Computed values

Within r2SCAN+rVV10, a 6-atom Mg cluster on α-cristobalite SiO2(101) with 4.9 F per nm² (unreacted with the surface) (remark: this method missed its lab check; the flat form isn't level) is found to have an E_upright/heaped − E_flat of -0.66 eV.

a 4-atom Bi cluster on bare ZrN(100) (unreacted with the surface) was studied in r2SCAN+rVV10 (remark: this method missed its lab check; the program warned about an electronic state), where its E_upright/heaped − E_flat equals 0.55 eV.

Within r2SCAN+rVV10, monolayer MoSe₂ with an adsorbed Mg_3 cluster (no reaction with the surface) (remark: this method missed its lab check) is found to have an E_upright/heaped − E_flat of 0.50 eV.

Within DFT (PBEsol), Pd_3 on hydroxylated monoclinic HfO₂(1̄11), terminal OH density 2.3 nm⁻², bridging OH density 2.3 nm⁻² (no reaction with the surface) (remark: the same calculation in r2SCAN+rVV10 missed its lab check) is found to have an E_upright/heaped − E_flat of -0.05 eV.

Within r2SCAN+rVV10, a 6-atom Nb cluster on bare TiN(111), ending in Ti (unreacted with the surface) (remark: this method missed its lab check; a larger cell may hold a lower, longer shape; the slab's magnetism may be an artefact) is found to have an E_upright/heaped − E_flat of 0.26 eV.

Within rev-vdW-DF2, Co2 cluster adsorbed on the clean (001) surface of monoclinic WO₃ (no reaction with the surface) (remark: the same calculation in r2SCAN+rVV10 missed its lab check; an atom lies within the surface) is found to have an E_upright/heaped − E_flat of -0.12 eV.

monolayer MoTe₂ with an adsorbed Bi_5 cluster (no reaction with the surface) was studied in rev-vdW-DF2 (remark: the same calculation in r2SCAN+rVV10 missed its lab check), where its E_upright/heaped − E_flat equals -0.89 eV.

a supported rhenium cluster of 4 atoms on uncovered CoSi₂(111) (Si-Co-Si trilayer-terminated) (no reaction with the surface) was studied in r2SCAN+rVV10 (remark: this method missed its lab check; a much lower form counts as reacted only by a slightly stretched bond; rests on an intact structure that is metastable against reacting with the surface; the program warned about an electronic state; the flat form isn't level), where its E_upright/heaped − E_flat equals -0.03 eV.

a 3-atom Ni cluster on the bare RuO₂(110) surface (no reaction with the surface) was studied in DFT (PBEsol) (remark: the same calculation in r2SCAN+rVV10 missed its lab check; rests on an intact structure that is metastable against reacting with the surface; the slab's magnetism may be an artefact), where its E_upright/heaped − E_flat equals 0.88 eV.

a 2-atom Pt cluster on W(110), with half a layer of O in threefold hollows (2×1) (unreacted with the surface) was studied in RPBE (remark: the same calculation in r2SCAN+rVV10 missed its lab check; rests on an intact structure that is metastable against reacting with the surface), where its E_upright/heaped − E_flat equals 2.49 eV.

a 2-atom W cluster on graphene (unreacted with the surface) was studied in r2SCAN+rVV10 (remark: this method missed its lab check), where its E_upright/heaped − E_flat equals 0.03 eV.

Bi 6-mer on clean Si(100) reconstructed p(2×2) with buckled dimers (no reaction with the surface) was studied in DFT (PBEsol) (remark: the same calculation in r2SCAN+rVV10 missed its lab check), where its E_upright/heaped − E_flat equals 0.70 eV.

Within DFT (PBEsol), a 4-atom Nb cluster on bare RuAl(110) (unreacted with the surface) (remark: the same calculation in r2SCAN+rVV10 missed its lab check) is found to have an E_upright/heaped − E_flat of 2.14 eV.

Within HSE06+D3(BJ)//r2SCAN+rVV10, a 6-atom Mg cluster on the bare GaAs(110) surface (no reaction with the surface) (remark: the same calculation in r2SCAN+rVV10 missed its lab check; the flat form isn't level) is found to have an E_upright/heaped − E_flat of 0.66 eV.

Within HSE06+D3(BJ)//r2SCAN+rVV10, a 4-atom Nb cluster on the bare AlN(101̄0) surface (no reaction with the surface) (remark: the same calculation in r2SCAN+rVV10 missed its lab check; the flat form isn't level) is found to have an E_upright/heaped − E_flat of 1.30 eV.